DFT results

[PBE0-D3(BJ)//ωB97X-D3(BJ)] gaseous Rh(NH2)F5 (remark: spin-contaminated): energy of the quartet relative to the doublet = 4.9 kJ/mol